Relaxed structures from a DFT study of (CH3)3CNH2 adsorbed on Rh(111) precovered with 1.9 acac per nm²

They can include metastable forms and reference structures, such as a clean host or a free molecule. Learned potentials proposed many of the starting structures, and made any amorphous part.

A slab (C19H32NO6Rh100), relaxed in rev-vdW-DF2 with the first 50 atoms held:
158
Lattice="13.4753 0 0 -6.7377 11.67 0 0 0 25" pbc="T T F"
Rh 0 1.556 6
Rh 2.695 1.556 6
Rh 5.39 1.556 6
Rh 8.085 1.556 6
Rh 10.78 1.556 6
Rh -1.347 3.89 6
Rh 1.348 3.89 6
Rh 4.043 3.89 6
Rh 6.738 3.89 6
Rh 9.433 3.89 6
Rh -2.695 6.224 6
Rh 0 6.224 6
Rh 2.695 6.224 6
Rh 5.39 6.224 6
Rh 8.085 6.224 6
Rh -4.043 8.558 6
Rh -1.347 8.558 6
Rh 1.348 8.558 6
Rh 4.043 8.558 6
Rh 6.738 8.558 6
Rh -5.39 10.892 6
Rh -2.695 10.892 6
Rh 0 10.892 6
Rh 2.695 10.892 6
Rh 5.39 10.892 6
Rh 1.348 0.778 8.2
Rh 4.043 0.778 8.2
Rh 6.738 0.778 8.2
Rh 9.433 0.778 8.2
Rh 12.128 0.778 8.2
Rh 0 3.112 8.2
Rh 2.695 3.112 8.2
Rh 5.39 3.112 8.2
Rh 8.085 3.112 8.2
Rh 10.78 3.112 8.2
Rh -1.347 5.446 8.2
Rh 1.348 5.446 8.2
Rh 4.043 5.446 8.2
Rh 6.738 5.446 8.2
Rh 9.433 5.446 8.2
Rh -2.695 7.78 8.2
Rh 0 7.78 8.2
Rh 2.695 7.78 8.2
Rh 5.39 7.78 8.2
Rh 8.085 7.78 8.2
Rh -4.043 10.114 8.2
Rh -1.347 10.114 8.2
Rh 1.348 10.114 8.2
Rh 4.043 10.114 8.2
Rh 6.738 10.114 8.2
Rh -1.347 2.333 10.349
Rh 6.73 2.329 10.332
Rh 8.086 4.665 10.343
Rh -5.39 9.341 10.342
Rh 0.003 0.014 10.383
Rh 2.699 0.014 10.376
Rh 10.774 0.011 10.407
Rh 1.356 2.336 10.354
Rh 4.038 2.321 10.428
Rh 9.432 2.31 10.402
Rh 2.705 4.647 10.395
Rh -2.68 4.66 10.359
Rh 0.003 4.666 10.355
Rh 5.385 4.665 10.368
Rh -4.048 7.013 10.371
Rh -1.353 7.021 10.378
Rh 1.355 7 10.355
Rh 4.058 6.995 10.378
Rh 6.724 7.011 10.401
Rh -2.701 9.341 10.35
Rh -0.016 9.33 10.366
Rh 5.41 9.334 10.379
Rh 2.701 9.351 10.384
Rh -1.365 11.664 10.376
Rh 1.351 11.668 10.383
Rh 5.401 1.524 12.537
Rh 1.356 3.932 12.521
Rh 6.753 3.914 12.549
Rh 9.429 3.913 12.502
Rh -2.688 6.203 12.511
Rh -0.009 6.227 12.514
Rh 2.669 6.234 12.512
Rh 8.09 6.185 12.499
Rh 1.348 8.544 12.522
Rh 4.032 8.559 12.518
Rh -5.411 10.894 12.487
Rh 0.008 10.862 12.488
Rh 5.386 10.875 12.51
Rh 0.027 1.52 12.597
Rh 2.677 1.555 12.623
Rh 8.047 1.596 12.579
Rh 10.776 1.578 12.594
Rh -1.383 3.895 12.612
Rh 5.373 6.224 12.613
Rh -4.072 8.499 12.58
Rh -1.35 8.544 12.612
Rh 6.755 8.554 12.635
Rh -2.661 10.867 12.602
Rh 4.062 3.902 12.729
Rh 2.696 10.879 12.672
O 6.644 1.811 14.279
C -0.026 2.794 14.403
C -3.984 9.787 14.398
C 6.436 3.18 14.489
O 2.015 1.533 14.616
O 11.123 2.083 14.583
C -1.461 3.092 14.632
H 0.647 3.673 14.555
O 5.174 5.896 14.628
C -4.728 8.531 14.638
O 7.412 8.595 14.59
O -1.663 9.071 14.582
H -4.626 10.677 14.564
C 0.678 1.528 14.676
C 4.979 3.48 14.653
C -2.556 10.059 14.658
C 4.453 4.806 14.837
H 1.522 8.651 14.842
H 4.009 8.716 14.8
N 2.653 11.18 14.804
H 8.514 0.035 14.939
H 10.14 0.205 14.955
H 4.387 2.665 15.092
H 8.432 3.526 15.243
H 2.596 5.822 15.27
H 8.886 6.484 15.268
H 7.004 11.158 15.323
C 7.39 3.762 15.511
H 10.655 4.55 15.46
H -3.077 7.428 15.508
C -4.173 7.464 15.548
H -1.222 11.566 15.455
H 3.773 0.288 15.621
C 0.081 0.526 15.638
C -1.798 4.182 15.627
H 7.259 4.85 15.582
H -1.1 5.029 15.554
H 12.474 0.677 15.737
H 2.619 4.084 15.745
C 3.215 5.005 15.678
C 4.028 9.329 15.726
H 4.92 9.971 15.683
C -2.221 11.149 15.652
C 1.522 9.219 15.796
H 0.573 9.774 15.847
C 2.741 10.129 15.884
H 7.175 3.312 16.5
H 0.562 0.674 16.622
H -1.743 3.762 16.65
H 8.979 7.685 16.582
H 1.539 8.481 16.613
H 4.148 8.625 16.564
H 3.534 5.3 16.694
H -2.221 10.705 16.666
C 2.745 10.881 17.226
H 1.83 11.484 17.341
H 3.615 11.553 17.297
H 2.793 10.169 18.062

A slab (C19H32NO6Rh100), relaxed in rev-vdW-DF2 with the first 50 atoms held:
158
Lattice="13.4753 0 0 -6.7377 11.67 0 0 0 25" pbc="T T F"
Rh 0 1.556 6
Rh 2.695 1.556 6
Rh 5.39 1.556 6
Rh 8.085 1.556 6
Rh 10.78 1.556 6
Rh -1.347 3.89 6
Rh 1.348 3.89 6
Rh 4.043 3.89 6
Rh 6.738 3.89 6
Rh 9.433 3.89 6
Rh -2.695 6.224 6
Rh 0 6.224 6
Rh 2.695 6.224 6
Rh 5.39 6.224 6
Rh 8.085 6.224 6
Rh -4.043 8.558 6
Rh -1.347 8.558 6
Rh 1.348 8.558 6
Rh 4.043 8.558 6
Rh 6.738 8.558 6
Rh -5.39 10.892 6
Rh -2.695 10.892 6
Rh 0 10.892 6
Rh 2.695 10.892 6
Rh 5.39 10.892 6
Rh 1.348 0.778 8.2
Rh 4.043 0.778 8.2
Rh 6.738 0.778 8.2
Rh 9.433 0.778 8.2
Rh 12.128 0.778 8.2
Rh 0 3.112 8.2
Rh 2.695 3.112 8.2
Rh 5.39 3.112 8.2
Rh 8.085 3.112 8.2
Rh 10.78 3.112 8.2
Rh -1.347 5.446 8.2
Rh 1.348 5.446 8.2
Rh 4.043 5.446 8.2
Rh 6.738 5.446 8.2
Rh 9.433 5.446 8.2
Rh -2.695 7.78 8.2
Rh 0 7.78 8.2
Rh 2.695 7.78 8.2
Rh 5.39 7.78 8.2
Rh 8.085 7.78 8.2
Rh -4.043 10.114 8.2
Rh -1.347 10.114 8.2
Rh 1.348 10.114 8.2
Rh 4.043 10.114 8.2
Rh 6.738 10.114 8.2
Rh 9.433 2.326 10.343
Rh 10.773 4.67 10.344
Rh -2.706 9.333 10.326
Rh 1.351 11.666 10.348
Rh 2.692 0 10.367
Rh -1.334 2.33 10.351
Rh 1.369 2.324 10.373
Rh 4.048 2.323 10.37
Rh 6.732 2.339 10.369
Rh 0.01 4.684 10.378
Rh 2.707 4.67 10.366
Rh 5.387 4.665 10.355
Rh 8.064 4.657 10.372
Rh -1.347 7.002 10.389
Rh 1.364 7 10.445
Rh 4.044 7.025 10.377
Rh 6.722 6.989 10.394
Rh 9.399 6.987 10.398
Rh -5.386 9.337 10.387
Rh -0.015 9.322 10.367
Rh 2.694 9.337 10.356
Rh 5.388 9.34 10.371
Rh -1.321 11.659 10.389
Rh 4.063 11.657 10.365
Rh 6.744 11.653 10.404
Rh 5.412 1.536 12.508
Rh -0.018 1.582 12.508
Rh 8.088 1.569 12.509
Rh 10.768 1.574 12.512
Rh -1.365 3.875 12.518
Rh 1.328 3.89 12.508
Rh 9.444 3.867 12.505
Rh -2.728 6.176 12.506
Rh 5.369 6.298 12.52
Rh -4.057 8.542 12.54
Rh 1.27 8.549 12.527
Rh 6.745 8.585 12.508
Rh -2.697 10.928 12.539
Rh 2.689 1.571 12.584
Rh 4.032 3.877 12.594
Rh 2.71 6.234 12.579
Rh 8.042 6.213 12.608
Rh -1.428 8.58 12.563
Rh 0.012 10.879 12.59
Rh 2.685 10.934 12.557
Rh 5.377 10.923 12.584
Rh 6.73 3.853 12.677
Rh -0.032 6.192 12.673
Rh 4.016 8.614 12.685
Rh -5.374 10.914 12.726
O 4.294 5.929 14.296
O -2.869 8.872 14.268
O 0.999 9.717 14.289
O 7.336 5.912 14.544
C -3.028 10.238 14.489
C 2.274 10.239 14.498
O 2.6 1.3 14.622
C 4.43 4.591 14.561
O 5.196 10.591 14.602
C 5.785 4.002 14.656
C 7.102 4.613 14.722
C 3.282 9.145 14.65
C -4.474 10.59 14.677
N 0.1 6.44 14.825
C 4.679 9.399 14.83
C 1.841 0.269 14.912
H -1.101 3.933 14.877
H -2.599 5.969 14.878
H 0.029 7.465 14.926
H 1.094 6.22 14.976
H 5.75 3.005 15.11
H 9.166 4.054 15.05
H 2.901 8.218 15.104
H 6.543 8.361 15.189
H -5.071 9.806 15.163
H 8.253 0.433 15.267
H 2.413 4.381 15.265
H -1.029 10.45 15.297
H 0.081 1.411 15.378
H 7.991 2.795 15.543
C 8.173 3.877 15.501
C -2.055 10.773 15.521
C 2.282 11.356 15.522
H 4.646 0.201 15.554
H 10.004 0.171 15.561
C 3.43 4.114 15.59
C 5.541 8.468 15.639
H 3.46 3.026 15.723
H 5.102 7.469 15.732
C 0.67 0.581 15.801
H 0.411 3.911 15.822
C -0.625 4.281 15.817
C -2.146 6.271 15.845
C -0.701 5.798 15.933
H -2.23 7.364 15.917
H 6.749 11.389 15.944
H 8.196 4.283 16.529
H -2.341 10.382 16.518
H 2.046 10.937 16.52
H 3.642 4.615 16.554
H -2.743 5.812 16.646
H 5.67 8.914 16.642
H -1.164 3.814 16.656
H 1.075 0.917 16.772
H 0.975 5.927 17.334
C -0.072 6.262 17.257
H -0.096 7.36 17.339
H -0.625 5.844 18.111

A slab (C19H32NO6Rh100), relaxed in rev-vdW-DF2 with the first 50 atoms held:
158
Lattice="13.4753 0 0 -6.7377 11.67 0 0 0 25" pbc="T T F"
Rh 0 1.556 6
Rh 2.695 1.556 6
Rh 5.39 1.556 6
Rh 8.085 1.556 6
Rh 10.78 1.556 6
Rh -1.347 3.89 6
Rh 1.348 3.89 6
Rh 4.043 3.89 6
Rh 6.738 3.89 6
Rh 9.433 3.89 6
Rh -2.695 6.224 6
Rh 0 6.224 6
Rh 2.695 6.224 6
Rh 5.39 6.224 6
Rh 8.085 6.224 6
Rh -4.043 8.558 6
Rh -1.347 8.558 6
Rh 1.348 8.558 6
Rh 4.043 8.558 6
Rh 6.738 8.558 6
Rh -5.39 10.892 6
Rh -2.695 10.892 6
Rh 0 10.892 6
Rh 2.695 10.892 6
Rh 5.39 10.892 6
Rh 1.348 0.778 8.2
Rh 4.043 0.778 8.2
Rh 6.738 0.778 8.2
Rh 9.433 0.778 8.2
Rh 12.128 0.778 8.2
Rh 0 3.112 8.2
Rh 2.695 3.112 8.2
Rh 5.39 3.112 8.2
Rh 8.085 3.112 8.2
Rh 10.78 3.112 8.2
Rh -1.347 5.446 8.2
Rh 1.348 5.446 8.2
Rh 4.043 5.446 8.2
Rh 6.738 5.446 8.2
Rh 9.433 5.446 8.2
Rh -2.695 7.78 8.2
Rh 0 7.78 8.2
Rh 2.695 7.78 8.2
Rh 5.39 7.78 8.2
Rh 8.085 7.78 8.2
Rh -4.043 10.114 8.2
Rh -1.347 10.114 8.2
Rh 1.348 10.114 8.2
Rh 4.043 10.114 8.2
Rh 6.738 10.114 8.2
Rh 6.733 2.334 10.334
Rh 1.357 6.998 10.349
Rh -0.004 9.337 10.335
Rh 5.393 9.348 10.34
Rh -0.002 0.021 10.376
Rh 2.695 0.016 10.374
Rh 10.768 0.02 10.405
Rh -1.351 2.342 10.352
Rh 1.354 2.338 10.351
Rh 4.037 2.321 10.424
Rh 9.432 2.319 10.409
Rh 2.707 4.646 10.389
Rh -2.679 4.686 10.413
Rh 0.001 4.663 10.352
Rh 5.387 4.66 10.367
Rh 8.093 4.665 10.351
Rh -4.048 7.01 10.373
Rh -1.363 7.014 10.388
Rh 4.059 6.995 10.373
Rh 6.727 6.99 10.372
Rh -5.381 9.331 10.358
Rh -2.701 9.339 10.354
Rh 2.702 9.355 10.376
Rh -1.361 11.668 10.375
Rh 1.334 11.664 10.425
Rh 5.401 1.535 12.523
Rh 1.367 3.931 12.515
Rh 9.425 3.921 12.515
Rh 0.018 6.214 12.506
Rh 2.683 6.23 12.506
Rh 8.071 6.22 12.506
Rh -1.278 8.53 12.514
Rh 1.386 8.535 12.505
Rh 4.054 8.561 12.513
Rh 6.73 8.565 12.506
Rh -0.005 10.826 12.547
Rh -5.411 10.859 12.492
Rh 5.392 10.868 12.507
Rh 0.035 1.515 12.592
Rh 2.679 1.545 12.616
Rh 8.046 1.597 12.585
Rh 10.779 1.573 12.59
Rh -1.372 3.885 12.622
Rh 6.761 3.924 12.564
Rh 5.385 6.234 12.616
Rh -2.673 6.255 12.616
Rh -2.712 10.887 12.596
Rh 4.068 3.904 12.726
Rh -4.074 8.563 12.658
Rh 2.711 10.875 12.676
O 6.631 1.803 14.265
O -1.08 9.594 14.305
C -0.036 2.79 14.413
C 6.429 3.171 14.496
C 0.708 1.536 14.647
O 2.044 1.596 14.599
O 11.132 2.026 14.585
H 0.614 3.68 14.578
O 5.199 5.894 14.638
O -2.657 7.002 14.56
C -3.494 9.318 14.641
C -2.287 10.166 14.577
C -1.472 3.049 14.655
C 4.973 3.48 14.653
C -3.648 7.876 14.711
C 4.461 4.811 14.835
H 4.069 8.714 14.806
N 2.658 11.163 14.813
H 1.578 8.645 14.906
H 1.746 11.625 14.948
H 10.095 0.24 14.957
H 8.267 6.41 14.974
H 4.368 2.671 15.086
H -4.334 9.861 15.086
H 8.419 3.528 15.274
H 2.613 5.85 15.257
H -6.241 11.15 15.256
H 5.379 0.262 15.395
H 10.621 4.479 15.5
C 8.619 7.343 15.452
H 7.783 8.056 15.474
H 3.603 0.199 15.619
C 0.161 0.48 15.575
H 12.541 0.504 15.603
C 7.369 3.704 15.556
H -1.153 4.98 15.605
H 4.987 10.026 15.597
C -2.211 11.272 15.607
C -1.831 4.117 15.662
H 2.609 4.11 15.721
H 7.2 4.775 15.714
C 3.217 5.023 15.665
C 4.12 9.358 15.708
C 1.628 9.182 15.876
C 2.82 10.13 15.904
H 0.673 9.71 16.008
H 7.169 3.169 16.505
H 8.917 7.091 16.486
H 0.558 0.67 16.59
H 4.297 8.689 16.564
H -2.067 10.815 16.605
H -1.767 3.677 16.676
H 3.531 5.307 16.686
H 1.729 8.426 16.668
C 2.857 10.901 17.234
H 3.714 11.592 17.265
H 1.935 11.486 17.374
H 2.95 10.202 18.078
